First-principles data

amorphous InGaZnO4, O atom (bonded to 2 Ga and 1 Zn at 1.83 to 2.12 Å), defect-free, quenched sample 2 | r2SCAN with semicore states (remark: such values missed their lab check; a learned potential made the glass) | nuclear quadrupole coupling constant C_Q of ¹⁷O 4.43 MHz
low quartz (silica), O–Sn complex (O_i–Sn_Si), charge +2, spin 1, about C1 symmetry, nucleus: O with 2 Si at 1.61 to 1.62 Å, 2.82 Å from the atom with the most spin | r2SCAN on HSE06 geometries | C_Q(¹⁷O) -5.11 MHz | spin-up minus spin-down electron count in the atom's Voronoi cell 0.016 electrons
m-hafnia, Sn on the Hf site (Sn_Hf), charge -2, atom: Sn with 7 O at 2.14 to 2.60 Å, part of the defect | HSE06 ΔSCF on r2SCAN geometries (remark: such values missed their lab check, which had only other elements) | Sn 3d core-level shift with respect to Sn_Hf in the 0 charge state -2.48 eV
MoI2 on the (110) surface of molybdenum precovered with 6.2 oxygen atoms per nm², surface cell area 1.12 nm² | rev-vdW-DF2 (remark: the layer rearranges into a higher form than its reference, and a lower one may exist) | net Bader charge of the adsorbate -0.51 e | change in surface work function after adsorption -0.60 eV | wavenumber of the stiffest harmonic adsorbate mode 204 cm⁻¹
silicon-I, O–N complex (O_i–N_Si), in the q = -1 charge state | r²SCAN (remark: such values missed their lab check; one k-point can split like atoms by about 0.3 eV; the frozen core may make Si's shifts 10 to 20% too large) | initial-state shift in Si 2p core-electron binding energy (ΔCEBE) from its perfect-crystal value, for a single atom 3.2 Å from the defect center -0.21 eV | initial-state shift in Si 2p core-electron binding energy (ΔCEBE) from its perfect-crystal value, for a single atom 3.3 Å from the defect center -0.05 eV | initial-state shift in Si 2p core-electron binding energy (ΔCEBE) from its perfect-crystal value, for a single atom 3.6 Å from the defect center -0.34 eV | initial-state shift in Si 2p core-electron binding energy (ΔCEBE) from its perfect-crystal value, for a single atom 3.7 Å from the defect center -0.43 eV | initial-state shift in Si 2p core-electron binding energy (ΔCEBE) from its perfect-crystal value, for a single atom 4.0 Å from the defect center -0.48 eV | initial-state shift in Si 2p core-electron binding energy (ΔCEBE) from its perfect-crystal value, for a single atom 4.1 Å from the defect center -0.45 eV
zinc-blende BP (F-43m), Sb on B's site, neutral | r²SCAN (remark: rough, as its electronic state depends on the k-points) | off-center displacement of Sb 0.09 Å
interstitial oxygen in amorphous gallium zinc oxide (Ga:Zn = 5:1), at a site where it rests at charge 0 as a peroxide ion, with O bonded to Zn at 2.05 Å, Ga at 2.11 Å, Ga at 2.34 Å, and O bonded to Ga at 1.83 Å | DD-PBE0 (remark: a learned potential made the glass; not checked against measurements, and a related check on crystals missed; a single hole may be bound too weakly; one site in one model) | (0/−) acceptor level below the conduction band 1.85 eV | (−/2−) double acceptor level below the conduction band 2.46 eV | (0/−) acceptor level above the valence band 2.96 eV | (−/2−) double acceptor level above the valence band 2.35 eV
SiH_ads → H_ads + Si_ads step on the Si-terminated CoSi2(111) surface | RPBE//rev-vdW-DF2 (remark: not checked against measurements) | reaction energy with each species adsorbed separately 0.15 eV